Computed values

formula  space group  method  remark  result
Ba2CaPbSe4  P2/m  DFT (LDA)  doubtful  hole mass (harmonic mean over directions) 0.508 m_e
XeBr2  I4/mmm  GLLB-SC  doubtful  hole mass (harmonic mean over directions) 6.009 m_e
AuC4N3  Ima2  r2SCAN+D3(BJ)  doubtful: it relaxed to a cell whose proportions differ from the given one's by over 8%  hole mass (harmonic mean over directions) 1.631 m_e
La4O4BrClI2  I4mm  AM05  doubtful: it relaxed to a cell whose proportions differ from the given one's by over 8%  hole mass (harmonic mean over directions) 0.821 m_e; energy of mixing from La2O2ClI and La2O2BrI in the P4mm structure 0.109 meV/atom
MgZn3O2S2  Pmm2  DFT-PBEsol  doubtful  hole mass (harmonic mean over directions) 0.583 m_e
Zn5STe4  R3m  DFT (LDA)  -  hole mass (harmonic mean over directions) 0.194 m_e
Cs2PtI2Br2  Pmm2  TM  doubtful  hole mass (harmonic mean over directions) 3.164 m_e
SrMgZn2H7F  Amm2  DFT-r2SCAN  -  hole mass (harmonic mean over directions) 0.660 m_e; highest zone-centre vibration of the computed cell 1654 cm⁻¹
MgGa2SnO6  R3  DFT-r2SCAN  -  hole mass (harmonic mean over directions) 1.665 m_e
Zn2ScNO2  Cmc21  DFT-r2SCAN  doubtful  hole mass (harmonic mean over directions) 1.815 m_e
TaPtGa  F-43m  HLE17  -  hole mass (harmonic mean over directions) 0.143 m_e
Mg2Cd2Se2TeS  P1  DFT (LDA)  -  hole mass (harmonic mean over directions) 0.324 m_e
Be3ZnS3Se  P3m1  DFT-r2SCAN  -  hole mass (harmonic mean over directions) 0.549 m_e
Cs2ZnSn  Cmcm  DFT-PBEsol  -  hole mass (harmonic mean over directions) 0.644 m_e; shear modulus (Hill average) 4.78 GPa; Young's modulus (Hill average) 12.71 GPa; highest zone-centre vibration of the computed cell 233.1 cm⁻¹; Poisson's ratio (Hill average) 0.328; longitudinal speed of sound in a polycrystal 2.044 km/s
LiCu2PSe4  I-42m  r2SCAN+D4+SOC  -  hole mass (harmonic mean over directions) 0.396 m_e
GaAl4N5  I-4  rMS-RPBEl  -  hole mass (harmonic mean over directions) 0.610 m_e
Zn4SSe2Te  Pmm2  DFT-HSE06  doubtful  hole mass (harmonic mean over directions) 0.443 m_e
CdHfN2  R-3m  GAM  doubtful  hole mass (harmonic mean over directions) 0.419 m_e
GaAlNP  Pmc21  MS0  -  hole mass (harmonic mean over directions) 0.499 m_e
Y3Ag4InS8  C2/m  DFT-PBEsol  -  hole mass (harmonic mean over directions) 0.526 m_e
YScF6  Fm-3m  DFT-PBEsol  doubtful  hole mass (harmonic mean over directions) 3.933 m_e
PbCdSn2Se4  C2/m  DFT-r2SCAN  -  hole mass (harmonic mean over directions) 0.185 m_e
K2CdBrCl3  Cm  DFT-PBEsol  doubtful  hole mass (harmonic mean over directions) 1.511 m_e
PbAg2SiSTe3  Cm  DFT-PBEsol  -  hole mass (harmonic mean over directions) 0.387 m_e
AgCd2GaTe4  I-42m  optPBE-vdW  doubtful: the gap is so narrow that the bands may be inverted  hole mass (harmonic mean over directions) 0.091 m_e
LuAuO2  R-3m  DFT-r2SCAN  doubtful: two programs disagree under PBEsol  hole mass (harmonic mean over directions) 0.522 m_e
NaAgLiRhH6  F-43m  vdW-DF3-opt1  -  hole mass (harmonic mean over directions) 0.869 m_e; shear modulus (Hill average) 32.60 GPa; Young's modulus (Hill average) 82.75 GPa; highest zone-centre vibration of the computed cell 2034 cm⁻¹; Poisson's ratio (Hill average) 0.269; longitudinal speed of sound in a polycrystal 4.694 km/s
Be3CdSe2Te2  Fmm2  r2SCAN+D3(BJ)-ATM  -  hole mass (harmonic mean over directions) 0.307 m_e; highest zone-centre vibration of the computed cell 514.0 cm⁻¹; energy of mixing from Be2SeTe and Cd2SeTe in the P-4m2 structure 44.33 meV/atom
LiTlHfF6  P312  DFT (LDA)  -  hole mass (harmonic mean over directions) 1.240 m_e
Al4NP3  Cm  DFT-r2SCAN  -  hole mass (harmonic mean over directions) 0.388 m_e; highest zone-centre vibration of the computed cell 637.9 cm⁻¹
Zr4PdPt3Ge4  P-43m  DFT-PBEsol  -  hole mass (harmonic mean over directions) 0.430 m_e; shear modulus (Hill average) 63.33 GPa; Young's modulus (Hill average) 167.2 GPa; elastic constant C11 216.8 GPa; elastic constant C12 123.5 GPa
MgBiSbF12  P1  r2SCAN+D3(BJ)  doubtful: two programs disagree under rVV10  hole mass (harmonic mean over directions) 6.015 m_e